Calculated properties

Task: estimate the PBE0 result for YSc4N5 (C2/m) (biaxially strained by +2% in the (001) plane, cell otherwise fixed).
Answer: computed direct gap Eg,dir 2.568 eV

Task: estimate the PBEsol result for NiCoB2 (Pmn2_1).
Answer: crystal density 7.506 g/cm³, mean nearest-neighbour distance 1.943 Å, length of lattice vector a 2.971 Å, lattice parameter b 5.346 Å, cell parameter along the c axis 3.879 Å and average nearest-neighbor distance at the 7-coordinate Ni site 2.139 Å

Task: estimate the PBEsol result for chalcopyrite MgSiAs2.
Answer: elastic stiffness constant C13 52.94 GPa, elastic stiffness constant C33 67.60 GPa, elastic stiffness constant C44 41.13 GPa, polycrystalline Poisson's ratio ν (Hill average) 0.310, longitudinal acoustic velocity (polycrystalline average) 5.223 km/s and speed of sound (shear waves, polycrystal) 2.739 km/s

Q: What does PBE give for LiHV2O6 (R3)?
A: The V/N is 9.0 Å³/atom.

Q: What does PBE give for CuNiCl4 (Cmmm) (remark: without LO-TO splitting)?
A: The highest Γ-point phonon frequency is 278 cm^-1.

Q: What does PET-MAD-S 1.6 (machine-learned potential) give for GeCuPF (P4/mmm)?
A: The V/N is 14.9 Å³/atom.

Task: estimate the LDA result for NaAg2 (Fd-3m).
Answer: heat of formation -0.07 eV per atom

Task: estimate the MACE-MPA-0 (machine-learned potential) result for ZrW3Si4 (Cmc2_1) (remark: without LO-TO splitting).
Answer: highest Γ-point phonon frequency 422 cm^-1